First-principles data

Task: estimate the DFT (r2SCAN) result for an O atom (of a hydroxyl; neighbours In at 2.19 Å (which has 5 O), In at 2.22 Å (6 O), In at 2.44 Å (6 O); H at 0.984 Å; 0.98 Å from the defect) at interstitial H (charge -1; as a hydroxyl; nearest metals In at 2.5 Å, In at 2.6 Å, In at 2.6 Å, In at 2.8 Å and In at 2.9 Å) in amorphous InZnO_x (In/Zn = 5/1) (remark: such values missed their lab check; a learned potential made the glass; it may ionize in a larger cell; metals trap two of the electrons, and in HSE06 such forms are almost never as stable as charge +1).
Answer: electric quadrupole coupling constant C_Q of the O-17 nucleus -4.32 MHz and electric field gradient asymmetry parameter 0.43

Q: What does r2SCAN with semicore states give for an O atom (bonded to 1 In and 3 Zn at 1.98 to 2.18 Å) in amorphous InZnO_x (In/Zn = 1/2) (non-defective cell, melt-quench realization 3) (remark: such values missed their lab check; a learned potential made the glass)?
A: The electric quadrupole coupling constant C_Q of the O-17 nucleus is -2.16 MHz.

Task: estimate the r2SCAN with semicore states result for an O atom (bonded to 3 In and 1 Ga at 1.95 to 2.30 Å) in amorphous InGaO_x (In/Ga = 2/1) (non-defective cell, melt-quench realization 4) (remark: such values missed their lab check; a learned potential made the glass).
Answer: electric quadrupole coupling constant C_Q of the O-17 nucleus 2.71 MHz

Task: estimate the DFT (r2SCAN) result for an O atom (bonded to 1 Ga and 3 Zn; 2.86 Å from the defect) at an O vacancy holding one H (charge -1; as H on metal; the missing O was bonded to 4 Zn; nearest metals Zn at 1.6 Å, Zn at 1.8 Å, Zn at 1.8 Å, Zn at 2.3 Å and Zn at 3.1 Å) in a-In–Ga–Zn–O with cation ratio In:Ga:Zn = 1:3:6 (remark: such values missed their lab check; a learned potential made the glass; metals trap two of the electrons, and in HSE06 such forms are almost never as stable as charge +1).
Answer: electric quadrupole coupling constant C_Q of the O-17 nucleus 2.62 MHz and electric field gradient asymmetry parameter 0.13

Task: estimate the r2SCAN with semicore states result for an O atom (bonded to 3 In and 1 Zn at 2.09 to 2.34 Å) in a-In–Ga–Zn–O with cation ratio In:Ga:Zn = 2:1:2 (non-defective cell, melt-quench realization 5) (remark: such values missed their lab check; a learned potential made the glass).
Answer: electric quadrupole coupling constant C_Q of the O-17 nucleus 2.57 MHz

Task: estimate the r2SCAN with semicore states result for an O atom (bonded to 3 In and 1 Zn at 2.09 to 2.19 Å) in amorphous In-Ga-Zn oxide (In:Ga:Zn = 3:1:1) (defect-free, quenched sample 6) (remark: such values missed their lab check; a learned potential made the glass).
Answer: electric quadrupole coupling constant C_Q of the O-17 nucleus -1.80 MHz

Q: What does DFT (r2SCAN) give for an O atom (bonded to 2 Ga and 1 Zn; 3.23 Å from the defect) at an O vacancy (charge +2; the missing O was bonded to 2 Ga and 1 Zn; nearest metals Ga at 3.0 Å, Zn at 3.0 Å, Ga at 3.0 Å, Ga at 3.0 Å and Ga at 3.7 Å) in amorphous Ga-Zn oxide (Ga:Zn = 1:1) (remark: such values missed their lab check; a learned potential made the glass; includes a lasting rearrangement of the glass)?
A: The electric quadrupole coupling constant C_Q of the O-17 nucleus is 5.21 MHz and the electric field gradient asymmetry parameter is 0.76.

Q: What does DFT (r2SCAN) give for an O atom (bonded to 2 Ga and 1 Zn; 3.61 Å from the defect) at an O vacancy (charge +2; the missing O was bonded to 1 In and 2 Ga; nearest metals Ga at 1.8 Å, In at 2.4 Å, Ga at 2.7 Å, Ga at 3.2 Å and In at 3.6 Å) in amorphous In-Ga-Zn oxide (In:Ga:Zn = 1:1:2) (remark: such values missed their lab check; a learned potential made the glass)?
A: The electric quadrupole coupling constant C_Q of the O-17 nucleus is 5.67 MHz and the electric field gradient asymmetry parameter is 0.57.

Q: What does r2SCAN with semicore states give for an O atom (bonded to 2 Ga and 1 Zn at 1.81 to 1.95 Å) in amorphous Ga-Zn oxide (Ga:Zn = 2:1) (defect-free, quenched sample 4) (remark: such values missed their lab check; a learned potential made the glass)?
A: The electric quadrupole coupling constant C_Q of the O-17 nucleus is 6.36 MHz.

Task: estimate the HSE06 on r2SCAN geometries result for an O atom (bonded to 3 Ga; 3.15 Å from the defect) at interstitial H (charge -1; as a hydroxyl; nearest metals Ga at 2.4 Å, Ga at 2.4 Å, Ga at 2.9 Å, Ga at 3.3 Å and Ga at 3.4 Å) in non-crystalline Ga$_{2}$O$_{3}$ (remark: such values missed their lab check; a learned potential made the glass; metals trap two of the electrons; includes a lasting rearrangement of the glass).
Answer: electric quadrupole coupling constant C_Q of the O-17 nucleus 5.92 MHz

Task: estimate the LAK on r2SCAN geometries result for an O atom (bonded to 2 In and 1 Ga; 2.82 Å from the defect) at interstitial H (charge -1; as H on metal; nearest metals Ga at 1.8 Å, In at 2.1 Å, In at 2.4 Å, In at 3.3 Å and Ga at 3.5 Å) in amorphous InGaO_x (In/Ga = 1/2) (remark: such values missed their lab check; a learned potential made the glass; usually not the lowest form at this charge; includes a lasting rearrangement of the glass).
Answer: electric quadrupole coupling constant C_Q of the O-17 nucleus 5.63 MHz

Q: What does LAK on r2SCAN geometries give for an O atom (bonded to 4 In at 2.10 to 2.45 Å) in amorphous In-Ga-Zn oxide (In:Ga:Zn = 10:1:1) (defect-free, quenched sample 6) (remark: such values missed their lab check; a learned potential made the glass)?
A: The electric quadrupole coupling constant C_Q of the O-17 nucleus is 2.36 MHz.